crystal, space group, case, functional, remark, result
C2HfSi, "Pmn2_1, orthorhombic", -, optB86b-vdW, -, density of states within about 0.2 eV of the Fermi level 0.164 states/eV per atom
Zr2CoIr3In2 intermetallic, "C222, orthorhombic", +1% biaxial strain in the (010) plane, PBEsol, without LO-TO splitting, highest zone-center phonon 246 cm-1
Ge2Se8SiSn, "P-4, tetragonal", -, MACE-MPA-0 (machine-learned potential), -, shear modulus (Hill average) 10.43 GPa; Young's modulus (Hill average) 25.84 GPa; elastic constant C11 29.18 GPa; elastic constant C12 1.90 GPa; elastic constant C13 15.53 GPa; elastic constant C33 32.34 GPa
La4Hg3Zn intermetallic, "P4/mmm, tetragonal", at 8 GPa, r²SCAN, -, volume 25.5 Å³/atom